crystal & symmetry & case & method & result \\
\hline
tetragonal YAu$_4$Ag$_2$ & I4/mmm, No. 139 & (001) biaxial strain, ε = -2% & r²SCAN & a-axis length 6.971 Å; lattice constant c 5.470 Å; ρ$_{calc}$ 13.65 g/cm³; ⟨d$_{NN}$⟩ 2.792 Å; minimum first-shell coordination distance d$_{min}$ of Au 2.776 Å; longest Au bond length in the first coordination shell 3.367 Å \\
orthorhombic FeNi$_5$ & Cmmm, No. 65 & under uniaxial strain of +4.5% in the [001] direction & PET-OMat-S (machine-learned potential) & V/N 11 Å³/atom \\